1. free-standing (001) slab of polar orthorhombic (Pca21) Hf0.5Zr0.5O2 with 6 cation layers, polar axis along c, alternating Hf/Zr layers, uptake of 1 HCl per 26 Å² on each face, face polarity labels taken from the as-cut slab: r2SCAN+rVV10 (remark: not checked against measurements; the film left that phase as it relaxed, and what it became depends on the search) slab energy in excess of the bulk crystal and free HCl at 0 K, divided by the total area of both surfaces 0.482 J m⁻², energy measured from the monoclinic (P21/c) bulk and a reservoir of free HCl at 0 K 171.9 meV per cation
2. free-standing (111) slab of polar orthorhombic (Pca21) HfO2 with 3 cation layers, polar axis along c, 4 O per surface replaced by 2 F each, per 45 Å² cell: PBEsol on r2SCAN+rVV10 geometries (remark: not checked against measurements; includes the effect of the field from its faces' net charge; it may have no barrier to the lower form; only metastable) excess energy normalised to surface area, averaged over both sides, taking the crystal and free HF and H2O at 0 K as zero -0.745 J m⁻², E_form referenced to monoclinic P21/c bulk and free molecular HF and H2O at 0 K -288.0 meV per cation, substitution energy per O replaced with 2 F, relative to the clean slab, with HF as reactant and H2O as by-product (negative if exothermic) -1.465 eV